We ran DFT (PBE) on SnSe2 (I-42d, No. 122) and found that its hole effective mass mh* harmonically averaged over directions is 0.524 m₀, its Hill shear modulus is 6.09 GPa, its polycrystalline Young's modulus (Hill) is 15.19 GPa, its C11 is 18.10 GPa and its C12 is 0.22 GPa.

We ran PET-OMAD-S (machine-learned potential) on TiHfZrSr3O9 (Amm2, No. 38) (20 GPa) and found that its average volume per atom is 12.0 A^3/atom.